Crystal  System  Functional  Remark  Binding energy with respect to atomic F (positive = exothermic binding) at EF = EV of amorphous In2O3 [eV]  F binding energy with EF at midgap of a-In2O3 (free-atom reference, positive = bound) [eV]  E_bind of F (isolated-atom reference, positive = stable against loss of the atom), EF at the amorphous In2O3 CBM [eV]
nitrogen substituting for oxygen together with added fluorine near the amorphous HfO2/amorphous In2O3 interface  in the amorphous In2O3, 0.6 Å away from interface 1  r²SCAN  one site in one model; includes a wider rearrangement of the stack; an unsure charge correction; the defect moves or rebonds away from this site; its depth differs with its charge; not checked against measurements  3.15  3.71  4.27